The (11-20) surface plane of RbLi4La (#191) (7.8-Å-thick slab) was studied in PBEsol, where its avg. NN distance rNN equals 3.189 angstrom, its slab thickness between the outermost nuclei equals 6.167 angstrom and its shortest nearest-neighbor distance equals 2.898 angstrom. The (010) surface plane of WNbO4 (#65) (14.1-Å-thick slab) was studied in PBEsol, where its avg. NN distance rNN equals 1.956 angstrom, its slab thickness between the outermost nuclei equals 13.70 angstrom and its shortest nearest-neighbor distance equals 1.851 angstrom. Within PBEsol, a (010)-oriented film of FeNiB2 (thickness: approx. 9 Å, indexing: ordered cell, substitution: Co for outermost Fe) is found to have an avg. NN distance rNN of 1.923 angstrom, a thickness t measured between outermost atomic centres of 7.445 angstrom and a minimum distance d_min from a substitution site to any atom in the rest of the slab of 2.029 angstrom. The (010) surface plane of Ga2AlAs3 (#44) (18.3-Å-thick slab) was studied in PBE, where its avg. NN distance rNN equals 2.475 angstrom, its slab thickness between the outermost nuclei equals 16.70 angstrom and its shortest nearest-neighbor distance equals 2.454 angstrom. The (100) surface plane of manganese aluminum boride MAB phase (#65) (5.7-Å-thick slab) was studied in PBEsol, where its avg. NN distance rNN equals 1.991 angstrom, its slab thickness between the outermost nuclei equals 4.474 angstrom and its shortest nearest-neighbor distance equals 1.731 angstrom. Within PBE, the (11-20) surface plane of PdAuAl4 (#166) (6.4-Å-thick slab) is found to have an avg. NN distance rNN of 2.554 angstrom, a slab thickness between the outermost nuclei of 4.272 angstrom and a shortest nearest-neighbor distance of 2.537 angstrom. Within PBE, the (001) surface plane of bcc tantalum (13.3-Å-thick slab) is found to have an avg. NN distance rNN of 2.813 angstrom, a slab thickness between the outermost nuclei of 11.28 angstrom and a shortest nearest-neighbor distance of 2.760 angstrom. Within PBEsol, the (100) surface plane of TiMo (#65) (6.3-Å-thick slab) is found to have an avg. NN distance rNN of 2.553 angstrom, a slab thickness between the outermost nuclei of 4.612 angstrom and a shortest nearest-neighbor distance of 2.552 angstrom. The (110) surface plane of rock-salt tin selenide (10.5-Å-thick slab) was studied in r²SCAN, where its avg. NN distance rNN equals 2.876 angstrom, its slab thickness between the outermost nuclei equals 8.274 angstrom and its shortest nearest-neighbor distance equals 2.837 angstrom. The (11-20) surface plane of ordered Si1.5Ge0.5C (#156) (6.5-Å-thick slab) was studied in PBEsol, where its avg. NN distance rNN equals 1.942 angstrom, its slab thickness between the outermost nuclei equals 6.078 angstrom and its shortest nearest-neighbor distance equals 1.356 angstrom. Within PBE, the (100) surface plane of β-AlGaO3 (15.7-Å-thick slab) is found to have an avg. NN distance rNN of 1.846 angstrom, a slab thickness between the outermost nuclei of 14.91 angstrom and a shortest nearest-neighbor distance of 1.778 angstrom. The (100) surface plane of TiMoC (#119) (6.3-Å-thick slab) was studied in r²SCAN, where its avg. NN distance rNN equals 2.031 angstrom, its slab thickness between the outermost nuclei equals 4.542 angstrom and its shortest nearest-neighbor distance equals 1.957 angstrom. Within PBE, the (110) surface plane of zinc-blende aluminum phosphide (#216) (5.8-Å-thick slab) is found to have an avg. NN distance rNN of 2.356 angstrom, a slab thickness between the outermost nuclei of 4.262 angstrom and a shortest nearest-neighbor distance of 2.337 angstrom. Within PBE, the (0001) surface plane of tellurium-I (15.9-Å-thick slab) is found to have an avg. NN distance rNN of 2.858 angstrom, a slab thickness between the outermost nuclei of 12.95 angstrom and a shortest nearest-neighbor distance of 2.763 angstrom. Within LDA, the (001) surface plane of B1 hafnium carbide (11.4-Å-thick slab) is found to have an avg. NN distance rNN of 2.246 angstrom, a slab thickness between the outermost nuclei of 9.155 angstrom and a shortest nearest-neighbor distance of 2.194 angstrom. The (010) surface of HfZrNbN3 (Imm2) (6.7 Å film) was studied in PBE, where its avg. NN distance rNN equals 2.178 angstrom, its slab thickness between the outermost nuclei equals 4.753 angstrom and its shortest nearest-neighbor distance equals 2.032 angstrom. The (11-20) surface plane of WMo2 (#164) (11.2-Å-thick slab) was studied in PBE, where its avg. NN distance rNN equals 2.678 angstrom, its slab thickness between the outermost nuclei equals 8.798 angstrom and its shortest nearest-neighbor distance equals 2.657 angstrom. Within PBEsol, the (110) surface plane of ruthenium dioxide (#141) (6.7-Å-thick slab) is found to have an avg. NN distance rNN of 1.907 angstrom, a slab thickness between the outermost nuclei of 5.250 angstrom and a shortest nearest-neighbor distance of 1.877 angstrom. Within PBEsol, the (100) surface plane of Ni3Fe (#139) (3.5-Å-thick slab) is found to have an avg. NN distance rNN of 2.372 angstrom, a slab thickness between the outermost nuclei of 1.662 angstrom and a shortest nearest-neighbor distance of 2.368 angstrom. Within PBEsol, the (100) surface plane of Fe2Ni (#12) (12.3-Å-thick slab) is found to have an avg. NN distance rNN of 2.434 angstrom, a slab thickness between the outermost nuclei of 10.31 angstrom and a shortest nearest-neighbor distance of 2.408 angstrom. The (0001) surface plane of Li3Ga2 (#166) (13.8-Å-thick slab) was studied in PBEsol (remark: doubtful), where its avg. NN distance rNN equals 2.602 angstrom. Within PBE, a (001)-oriented film of Ni2Cu3 (~13 Å slab cut parallel to {110} of the cubic parent structure, with Pt occupying the outermost Ni sites) is found to have an avg. NN distance rNN of 2.509 angstrom, a thickness t measured between outermost atomic centres of 11.69 angstrom and a minimum distance d_min from a substitution site to any atom in the rest of the slab of 2.586 angstrom. A 2D sheet of WSSe (#160) (2 monolayers) was studied in PBE+D3(BJ), where its avg. NN distance rNN equals 2.454 angstrom, its thickness t measured between outermost atomic centres equals 9.527 angstrom and its avg. interlayer spacing equals 6.265 angstrom. Within PBE, the (100) surface plane of BaNiS2 (#129) (6.6-Å-thick slab) is found to have an avg. NN distance rNN of 2.464 angstrom, a slab thickness between the outermost nuclei of 4.474 angstrom and a shortest nearest-neighbor distance of 2.210 angstrom.